Computed values

Crystal & Symmetry & Method & Result \\
\hline
CuNiSbS4 & Imma, No. 74 & r²SCAN & effective electron mass in the c direction 0.38 m0; me*[100] 0.50 m0; electron effective mass along [010] 0.74 m0 \\
CaLu2O4 & Cmcm, No. 63 & r²SCAN & me*[100] 0.44 m0; electron effective mass along [010] 0.78 m0; effective electron mass in the c direction 1.5 m0 \\
PrHBr2 & R3m & r²SCAN+rVV10 & ab-plane effective electron mass 1.8 m0; effective electron mass in the c direction 1.5 m0 \\
C16H15AgClN3 & P-1, No. 2 & r²SCAN+rVV10 & electron effective mass along a direction 2° from [1−10] 8.5 m0; electron m* at 27° relative to the a axis 13 m0 \\
K2Ag2SrCl6 & C2/m, No. 12 & r²SCAN+rVV10 & me* (8° from a*) 0.44 m0; electron effective mass along [010] 0.51 m0; effective mass of electrons at an angle of 8° to the crystallographic c axis 0.60 m0 \\
SrZn2N2 & C2/m & r²SCAN & electron effective mass along a direction 17° from [10−1] 0.14 m0; electron effective mass along [010] 0.15 m0; electron effective mass along a direction 17° from [101] 0.17 m0 \\
C12H8Cl2N2O5 & P-1, No. 2 & r²SCAN+rVV10 & effective mass of electrons (9° from the normal to the a–c plane) 42 m0 \\
RbTlCuCl4 & P2_1/m, No. 11 & r²SCAN+rVV10 & electron effective mass along [010] 2.9 m0; electron effective mass along a direction 2° from [101] 26 m0 \\
Sr3(BO3)P & P6_3/mmc, No. 194 & r²SCAN & ab-plane effective electron mass 0.34 m0; effective electron mass in the c direction 0.51 m0 \\
LiAc4AgO8 & Cmmm & r²SCAN & me*[100] 0.78 m0; effective electron mass in the c direction 0.78 m0 \\
Fr2Tl3Cl5 & C2/m, No. 12 & r²SCAN+rVV10 & electron effective mass along [010] 0.56 m0; effective mass of electrons at an angle of 2° to the crystallographic c axis 1.0 m0; me* (2° from a*) 3.1 m0 \\
AgCdCl3 & C2/m, No. 12 & r²SCAN+rVV10 & electron effective mass along a direction 16° from [101] 0.31 m0; electron effective mass along [010] 0.32 m0; electron effective mass along a direction 25° from [10−1] 0.42 m0 \\
Mn3Cr2Nb(PO4)6 & P1, No. 1 & r²SCAN+U & me* along [11−1] 3.9 m0; electron effective mass along a direction 4° from [1−11] 6.2 m0 \\
GeO2N & P2/m, No. 10 & r²SCAN+rVV10 & electron effective mass along [010] 0.34 m0; electron m* at 3° relative to the a axis 0.53 m0; me* (3° from c*) 13 m0 \\
AgMn3(H2AsO4)(AsO4)2 & C2/c & r²SCAN+U & me* (16° from a*) 0.40 m0; electron effective mass perpendicular to that direction 0.42 m0 \\
SrBiCoRuO6 & Pc, No. 7 & r²SCAN+U & electron effective mass along [010] 1.7 m0; effective mass of electrons at an angle of 6° to the crystallographic c axis 2.8 m0; me* (6° from a*) 5.5 m0 \\